Calculated properties

Formula, Case, Functional, Remark, Result
stack of fcc iridium (111) topped by C49-phase ZrSi2 (001), "stacking from bottom to top, 17:4 coincidence cell, strain ≤ 1.6%, close-packed rows rotated by 11° from one crystal to the next", RPBE, the same calculation in r2SCAN missed its lab check; an idealized interface, Wa for ZrSi2 over Ir 3.09 J/m2
the Mo-terminated A15 Mo3Al(001) / 7 atomic planes of N-terminated rock-salt TiN(111) / Mo-terminated A15 Mo3Al(001) junction, "listed from the bottom up, matched at 3:10:3 surface cells, strained by up to 3.1%, close-packed rows parallel", PBEsol, the same calculation in r2SCAN missed its lab check; an idealized interface; a lower structure may exist, work of adhesion between the TiN and the upper Mo3Al 4.52 J/m2
fcc aluminum (111) junction with a 7-atomic-plane Ta-terminated rock-salt TaN(111) liner, "films in order from the bottom, supercell of 16/13/16 surface cells, strained ≤ 0.5% to match, close-packed rows of each film at 14° then 14° to those of the film below, no misorientation between the two leads", r2SCAN, this method missed its lab check; an idealized interface; a lower structure may exist, "interface work of adhesion, TaN/top Al 3.68 J/m2"
hcp Ru(0001) / Pd3Si-terminated Fe2P-type Pd2Si(0001) junction, "stacking from bottom to top, 16:3 coincidence cell, strain ≤ 1.8%, close-packed rows rotated by 21° from one crystal to the next", RPBE, the same calculation in r2SCAN missed its lab check; an idealized interface, Wa for Pd2Si over Ru 2.58 J/m2
Si-terminated fluorite CoSi2(111) / 7 atomic planes of Ta-terminated rock-salt TaN(111) / Si-terminated fluorite CoSi2(111) junction, "films in order from the bottom, supercell of 9/13/9 surface cells, strained ≤ 0.4% to match, close-packed rows of each film at 14° then 14° to those of the film below, no misorientation between the two leads", RPBE, the same calculation in r2SCAN missed its lab check; an idealized interface; a lower structure may exist, work of adhesion between the TaN and the upper CoSi2 2.81 J/m2
the L10 TiAl(101) / 4 atomic planes of hcp Ru(0001) / L10 TiAl(101) junction, "listed from the bottom up, matched at 2:4:2 surface cells, strained by up to 2.7%, close-packed rows parallel, the two leads aligned", RPBE, the same calculation in r2SCAN missed its lab check; an idealized interface, W_adh between Ru and the upper TiAl slab 4.33 J/m2
CsCl-type NiAl(110) on both sides of 15 atomic planes of Ta-terminated rock-salt TaN(111), "bottom-up layer order, 8:11:8 surface meshes in the common cell, largest strain 2.4%, in-plane misorientation of close-packed rows 8° between layers 1 and 2 and 8° between layers 2 and 3", r2SCAN, this method missed its lab check; an idealized interface; a layer is distorted or partly rebuilt; a lower structure may exist, work of adhesion between the TaN and the upper NiAl 4.05 J/m2
the fcc Rh(111) / L10 TiAl(101) junction, "listed from the bottom up, matched at 13:6 surface cells, strained by up to 1%, each crystal's close-packed rows turned from the last one's by 16°", PBEsol, the same calculation in r2SCAN missed its lab check; an idealized interface, Wa for TiAl over Rh 5.04 J/m2
the fcc Ir(111) / 4 atomic planes of bcc Nb(110) / fcc Ir(111) junction, "listed from the bottom up, matched at 6:5:6 surface cells, strained by up to 0.8%, each crystal's close-packed rows turned from the last one's by 19° then 19°, the two leads aligned", PBEsol, the same calculation in r2SCAN missed its lab check; an idealized interface, adhesion energy of the Nb/upper Ir interface 5.43 J/m2
bcc Mo/CsCl-type OsSi interface with contact planes Mo(110)//OsSi(110), "stacking from bottom to top, 11:6 coincidence cell, strain ≤ 1.4%, close-packed rows rotated by 9° from one crystal to the next", r2SCAN, this method missed its lab check; an idealized interface, Wa for OsSi over Mo 4.11 J/m2
hcp Ru(0001) / 7 atomic planes of bcc Mo(110) / hcp Ru(0001) junction, "bottom-up layer order, 15:14:15 surface meshes in the common cell, largest strain 1.8%, in-plane misorientation of close-packed rows 11° between layers 1 and 2 and 11° between layers 2 and 3", r2SCAN, this method missed its lab check; an idealized interface, adhesion energy of the Mo/upper Ru interface 4.98 J/m2
fcc Rh/fcc Ir (001) interface, "stacking listed from the bottom, up to 0.6% strain, close-packed rows aligned", r2SCAN, this method missed its lab check; an idealized interface, work of adhesion between the lower Rh and the upper Ir 5.90 J/m2
coincidence interface of tetragonal MoSi2(110) with N-terminated TiN(111), "4:9 surface unit cells, twist angle 0.1°, in-plane strain in TiN of 0.9% and 0.6%", PBEsol, the same calculation in r2SCAN missed its lab check; an idealized interface; a lower structure may exist, "work of adhesion per unit area 2.86 J/m2; interfacial work of separation, each face keeping its own interfacial atoms 3.83 J/m2"
fcc iridium (111) junction with a 15-atomic-plane Ta-terminated rock-salt TaN(111) liner, "films in order from the bottom, supercell of 4/3/4 surface cells, strained ≤ 0.7% to match, close-packed rows of each film at 30° then 30° to those of the film below, no misorientation between the two leads", PBEsol, the same calculation in r2SCAN missed its lab check; an idealized interface; a lower structure may exist, "interface work of adhesion, TaN/top Ir 6.32 J/m2"
the hcp Ru(0001) / C49 HfSi2(001) junction, "listed from the bottom up, matched at 17:4 surface cells, strained by up to 1.8%, each crystal's close-packed rows turned from the last one's by 11°", PBEsol, the same calculation in r2SCAN missed its lab check; an idealized interface, Wa for HfSi2 over Ru 3.92 J/m2
the bcc Mo(110) / 9 atomic planes of O-terminated monoclinic MoO2(010) / bcc W(110) junction, "listed from the bottom up, matched at 12:3:12 surface cells, strained by up to 3.8%, each crystal's close-packed rows turned from the last one's by 12° then 12°", PBEsol, the same calculation in r2SCAN missed its lab check; an idealized interface; a layer is distorted or partly rebuilt; a lower structure may exist, "Dupré work of adhesion WA between MoO2 and the Mo beneath it 3.37 J/m2; interface work of adhesion, MoO2/top W 3.43 J/m2"
fcc rhodium (111) junction with a 11-atomic-plane N-terminated rock-salt TiN(111) liner, "bottom-to-top order, 9:7:9 commensurate interface supercell (surface cells per layer), max. strain 1.2%, layer-to-layer twist of close-packed rows 19°, then 19°, top electrode twinned with respect to the bottom one", RPBE, the same calculation in r2SCAN missed its lab check; an idealized interface, "interface work of adhesion, TiN/top Rh 1.26 J/m2"
bcc Mo(110) / Al-terminated θ-CuAl2(110) junction, "stacking from bottom to top, 11:4 coincidence cell, strain ≤ 2.6%, close-packed rows rotated by 13° from one crystal to the next", RPBE, the same calculation in r2SCAN missed its lab check; an idealized interface; a lower structure may exist, Wa for CuAl2 over Mo 2.84 J/m2
MnP-type NiSi(010) on both sides of 7 atomic planes of Ta-terminated rock-salt TaN(111), "bottom-up layer order, 3:10:3 surface meshes in the common cell, largest strain 2.3%, in-plane misorientation of close-packed rows 7° between layers 1 and 2 and 7° between layers 2 and 3", RPBE, the same calculation in r2SCAN missed its lab check; an idealized interface; a lower structure may exist, work of adhesion between the TaN and the upper NiSi 3.62 J/m2
C2/m CuAl(010) / 4 atomic planes of hcp Ru(0001) / C2/m CuAl(010) junction, "bottom-up layer order, 1:11:1 surface meshes in the common cell, largest strain 3.5%, in-plane misorientation of close-packed rows 5° between layers 1 and 2 and 5° between layers 2 and 3", r2SCAN, this method missed its lab check; an idealized interface, W_adh between Ru and the upper CuAl slab 4.01 J/m2
the L12 Al3Sc(111) / 6 atomic planes of rock-salt TiN(001) / L12 Al3Sc(111) junction, "listed from the bottom up, matched at 3:10:3 surface cells, strained by up to 2.3%, close-packed rows parallel, the two leads aligned", PBEsol, the same calculation in r2SCAN missed its lab check; an idealized interface, work of adhesion between the TiN and the upper Al3Sc 1.38 J/m2
C54 TiSi2(001) / rock-salt TiN(001) junction, "bottom first and top last, 7:15 matched surface cells, strain ε_max = 1.5%, close-packed directions offset by 2° from each crystal to the one above, unit cell with a shortest and c longest", r2SCAN, this method missed its lab check; an idealized interface; it has moments that may be an artifact; a lower structure may exist, work of adhesion between TiSi2 (bottom) and TiN (top) 1.38 J/m2
"Ru(0001) / 7-atomic-plane TiN(111) (rock salt, Ti termination) / Ru(0001), with hcp Ru", "bottom-up layer order, 9:7:9 surface meshes in the common cell, largest strain 1.6%, in-plane misorientation of close-packed rows 19° between layers 1 and 2 and 19° between layers 2 and 3", RPBE, the same calculation in r2SCAN missed its lab check; an idealized interface, "interface work of adhesion, TiN/top Ru 4.38 J/m2"
the bcc W(110) / Si-terminated fluorite NiSi2(111) junction, "listed from the bottom up, matched at 15:8 surface cells, strained by up to 2%, each crystal's close-packed rows turned from the last one's by 5°", r2SCAN, this method missed its lab check; an idealized interface, Wa for NiSi2 over W 3.24 J/m2
fcc copper (111) junction with a 11-atomic-plane N-terminated rock-salt TiN(111) liner, "films in order from the bottom, supercell of 13/9/13 surface cells, strained ≤ 1% to match, close-packed rows of each film at 14° then 14° to those of the film below, no misorientation between the two leads", RPBE, the same calculation in r2SCAN missed its lab check; an idealized interface, "interface work of adhesion, TiN/top Cu 0.94 J/m2"
the fcc Rh(111) / 1 atomic plane of hcp Ti(0001) / fcc Rh(111) junction, "listed from the bottom up, matched at 16:13:16 surface cells, strained by up to 1%, each crystal's close-packed rows turned from the last one's by 14° then 14°, the two leads twinned", r2SCAN, this method missed its lab check; an idealized interface, adhesion energy of the Ti/upper Rh interface 5.65 J/m2
coincidence interface of W(001) with TiN(001), "8:9 surface unit cells, twist angle 45°, in-plane strain in TiN of -0.2% and -0.2%", PBEsol, the same calculation in r2SCAN missed its lab check; an idealized interface; a lower structure may exist, "work of adhesion per unit area 2.65 J/m2; interfacial work of separation, each face keeping its own interfacial atoms 2.71 J/m2"
bcc Mo(110)/bcc Mo(110) contact with a bcc Ta(110) interlayer 4 atomic planes thick, "stacking listed from the bottom, up to 3.1% strain, close-packed rows aligned", r2SCAN, this method missed its lab check; an idealized interface, adhesion energy of the Ta/upper Mo interface 5.99 J/m2
fcc rhodium (111) junction with a 15-atomic-plane Ta-terminated rock-salt TaN(111) liner, "bottom-to-top order, 4:3:4 commensurate interface supercell (surface cells per layer), max. strain 0.1%, layer-to-layer twist of close-packed rows 30°, then 30°, top electrode twinned with respect to the bottom one", r2SCAN, this method missed its lab check; an idealized interface; it has moments that may be an artifact; a lower structure may exist, "interface work of adhesion, TaN/top Rh 5.95 J/m2"
CsCl-type RhAl(110) / CsCl-type IrAl(110) junction, "stacking listed from the bottom, up to 0.3% strain, close-packed rows aligned", RPBE, the same calculation in r2SCAN missed its lab check; an idealized interface, work of adhesion between RhAl (bottom) and IrAl (top) 3.39 J/m2
the hcp Ru(0001) / D513 Ni2Al3(11-20) junction, "listed from the bottom up, matched at 11:2 surface cells, strained by up to 2.3%, each crystal's close-packed rows turned from the last one's by 2°", r2SCAN, this method missed its lab check; an idealized interface, Wa for Ni2Al3 over Ru 4.00 J/m2
the hcp Ru(0001) / fcc Ir(111) junction, "the lowest in energy of 3 small samples, listed from the bottom up, strained by up to 0.3%, close-packed rows parallel, with about 50% of the atoms exchanged at random between the two interfacial planes", RPBE, "the same calculation in r2SCAN missed its lab check; the mixing is imposed, and needn't be stable", "work of adhesion (WoA) at the bottom Ru/top Ir interface, incl. demixing energy 4.77 J/m2"